Computed values

At the r²SCAN level, the neutral Zn vacancy (VZn) (next to 2 S and 2 Te) in Zn₃S₂Te (space group #44) (30-atom cell) shows a theoretical gap between filled and empty levels of 0.681 eV. At the r²SCAN level, the neutral Zn vacancy (VZn) (site 2 of 2) in Zn₂Cd₅S₇ (space group #8) (28-atom cell) shows a mean outward shift of the defect site's first shell of neighbours of 0.043 Å and a largest shift of a host atom of 0.186 Å. According to HSE06, a (001)-oriented surface of LaBa₂O₃ (space group #71) (11.5 Å film) has a density of states within about 0.2 eV of the Fermi level of 0.269 states/eV per atom. According to PBEsol, a (010)-oriented surface of Sn₅In₄ (space group #12) (7.2 Å film) has a work function of 4.03 eV. According to PBEsol, the neutral F interstitial (Fᵢ) in ordered Ga₀.₂Al₀.₈N (space group #8) (50-atom cell, from the pure elements) has a defect formation energy of 1.13 eV. According to HSE06, the neutral S vacancy (VS) (site 4 of 6) in HgCd₄MgS₆ (space group #8) (36-atom cell) has a theoretical widest gap near the Fermi level of 2.486 eV and a theoretical gap between filled and empty levels of 2.486 eV. According to rev-vdW-DF2, a neutral Te-on-Sb antisite (site 3 of 3) in Sb3AsTe3 (space group C2/m) (42-atom cell, from the pure elements) (remark: doubtful: it includes the strain energy of another functional's geometry) has a defect formation energy of 0.93 eV. According to rev-vdW-DF2, a thin film exposing the (11-20) face of Zr₃O (about 11 Å thick, with Hf for the outermost Zr) has a density of states within about 0.2 eV of the Fermi level of 0.808 states/eV per atom.